Simulation summary

formula, case, functional, remark, Maxwellian electron-impact ionization rate coefficient at Te = 2 eV [m³/s], Maxwellian electron-impact ionization rate coefficient at Te = 3 eV [m³/s], Maxwellian electron-impact ionization rate coefficient at Te = 5 eV [m³/s], Maxwellian electron-impact ionization rate coefficient at Te = 10 eV [m³/s]
gaseous Mg(OH)2, name: dihydroxomagnesium, binary-encounter-Bethe (BEB) theory on Hartree-Fock orbitals with an ωB97M-V threshold, not checked against measurements, 1.4e-16, 1.3e-15, 8.4e-15, 4.4e-14
gaseous Nb(NH2)5, name: pentaamidoniobium, binary-encounter-Bethe (BEB) theory on Hartree-Fock orbitals with an ωB97M-V threshold, not checked against measurements; Hartree-Fock's electronic state may differ from DFT's, 5.8e-16, 4.2e-15, 2.5e-14, 1.2e-13